At the DD-RSH-CAM level, substitutional gadolinium on the gallium site in ordered Ga0.875Al0.125As (space group F-43m) (an ordered alloy, on the 24g site with 4 As neighbours at a mean 2.46 Å) shows a distance from the Gd atom to its nearest neighbour, As (charge 0) of 2.73 Å and a displacement of the Gd atom from the lattice site (charge 0) of 0.18 Å.